Simulation summary

InGaAl2P3Sb (space group Cm) by GGA-PBEsol => hole effective mass (harmonic mean over directions) 0.208 m0, modulus of rigidity (Hill average) 37.86 GPa, Hill Young's modulus E_H 96.47 GPa, maximum phonon frequency at Γ (simulation cell) 428.0 cm^-1, excess enthalpy over a mechanical mixture of Cm In2Al2P3Sb and Cm Ga2Al2P3Sb -5.876 meV per atom, Poisson's ratio (Hill) 0.274
SrSbBiO6 (space group P312) by LAK => hole effective mass (harmonic mean over directions) 3.786 m0
Cs2HfBr2I4 (space group C2/m) by AM05 (remark: doubtful) => hole effective mass (harmonic mean over directions) 1.000 m0
LuInB2O6 (space group R-3) by r²SCAN => hole effective mass (harmonic mean over directions) 1.516 m0
Mo4SSe5Te2 (space group Pm) by r2SCAN+rVV10 => hole effective mass (harmonic mean over directions) 1.205 m0
Al3P2As (space group C222) by GGA-PBEsol => hole effective mass (harmonic mean over directions) 0.305 m0, modulus of rigidity (Hill average) 43.54 GPa, Hill Young's modulus E_H 110.9 GPa, Poisson's ratio (Hill) 0.274, H_V (empirical estimate) 6.575 GPa
cesium zinc thallium fluoride CsZnTlF4 (space group I4mm) by AK13 (remark: doubtful) => hole effective mass (harmonic mean over directions) 4.619 m0
potassium lead fluoride KPbF3 (space group Pmmn) by rev-vdW-DF2 (remark: doubtful) => hole effective mass (harmonic mean over directions) 2.800 m0
ordered Ga0.2Al0.8P (space group I-4) by r²SCAN => hole effective mass (harmonic mean over directions) 0.338 m0
MgHgTe2 (space group Cm) by GGA-PBEsol => hole effective mass (harmonic mean over directions) 0.208 m0, modulus of rigidity (Hill average) 12.59 GPa, Hill Young's modulus E_H 34.07 GPa, maximum phonon frequency at Γ (simulation cell) 254.2 cm^-1, Poisson's ratio (Hill) 0.353, speed of sound (longitudinal, polycrystalline) 3.069 km/s
Ti-Au-Al compound TiAuAl (space group F-43m) by r²SCAN => hole effective mass (harmonic mean over directions) 1.625 m0, modulus of rigidity (Hill average) 61.26 GPa, Hill Young's modulus E_H 159.0 GPa, c11 189.2 GPa, c12 102.2 GPa
Ca3SiO5 (space group P-43m) by GGA-PBEsol (remark: doubtful) => hole effective mass (harmonic mean over directions) 2.277 m0